Crystal	Space group	System	Method	Result
GeS	-	2D form, ε_biax = -0.5% in plane	PBE	avg. NN distance r_NN 2.424 Å; height difference Δz between the highest and lowest atoms 2.565 Å; shortest S nearest-neighbour distance 2.424 Å; d_max from S to its first coordination shell 2.465 Å
Sc3AlO6	#8	+1.6% [010] uniaxial strain, lateral dimensions fixed	PBE	avg. NN distance r_NN 1.981 Å; shortest O nearest-neighbour distance 1.848 Å; d_max from O to its first coordination shell 2.382 Å
VMoSeTe3	-	sheet, +2.4% biaxial strain in its plane	PBEsol	avg. NN distance r_NN 2.600 Å; height difference Δz between the highest and lowest atoms 3.585 Å; shortest V nearest-neighbour distance 2.476 Å; d_max from V to its first coordination shell 2.712 Å
CuScF2Br2	P4mm	on the lattice of CuScF2Cl2	PBE+D3(BJ)	avg. NN distance r_NN 2.258 Å; d_avg (Br site to first-shell neighbours) 2.522 Å
Ru2PtCuAl2	#115	at the lattice parameters of Co2PtCuAl2	PBEsol	avg. NN distance r_NN 2.424 Å; mean bond length between the Ru site and its 10 nearest neighbours 2.684 Å
CaCuOSe	#47	at the lattice parameters of CaCuOS	PBE	avg. NN distance r_NN 2.264 Å; mean bond length between the Se site and its 2 nearest neighbours 2.242 Å
NbCrP8	#5	at the lattice parameters of VCrP8	PBEsol	avg. NN distance r_NN 2.199 Å; mean bond length between the Nb site and its 6 nearest neighbours 2.405 Å
InAl2P2As	#44	at the lattice parameters of GaAl2P2As	PBEsol	avg. NN distance r_NN 2.363 Å; mean bond length between the In site and its 4 nearest neighbours 2.500 Å
Ga3Ni3P4Cl4	#44	at the lattice parameters of Fe3Ni3P4Cl4	PBE	avg. NN distance r_NN 2.227 Å; d_avg (Ga site to first-shell neighbours) 2.382 Å
K2ReCl3Br3	#160	+3% shear deformation between [0001] and [1-100]	PBE	avg. NN distance r_NN 2.692 Å; shortest Re nearest-neighbour distance 2.371 Å; d_max from Re to its first coordination shell 2.533 Å
MnCoPd3Ni3	#115	+2% [001] uniaxial strain, lateral dimensions fixed	PBEsol	avg. NN distance r_NN 2.548 Å; shortest Co nearest-neighbour distance 2.523 Å; d_max from Co to its first coordination shell 2.592 Å
ordered In0.4Ga0.4Al0.2P	#160	-3.6% biaxial strain parallel to (0001), zero out-of-plane strain	r2SCAN	avg. NN distance r_NN 2.364 Å; shortest Al nearest-neighbour distance 2.334 Å; d_max from Al to its first coordination shell 2.344 Å
ordered Ta1.5Nb0.5O5	#6	+4.5% shear deformation between [100] and [010]	PBE	avg. NN distance r_NN 1.899 Å; shortest O nearest-neighbour distance 1.797 Å; d_max from O to its first coordination shell 2.237 Å
CsCuO2	#63	+1.5% biaxial strain parallel to (001), zero out-of-plane strain	PBEsol	avg. NN distance r_NN 2.108 Å; shortest O nearest-neighbour distance 1.829 Å; d_max from O to its first coordination shell 1.829 Å
TiMoCo4	#187	+3.6% shear deformation between [0001] and [1-100]	PBE	avg. NN distance r_NN 2.429 Å; shortest Mo nearest-neighbour distance 2.669 Å; d_max from Mo to its first coordination shell 2.913 Å
WS2	-	sheet, +2% biaxial strain in its plane	PBE	avg. NN distance r_NN 2.434 Å; height difference Δz between the highest and lowest atoms 3.444 Å; shortest W nearest-neighbour distance 2.410 Å; d_max from W to its first coordination shell 2.824 Å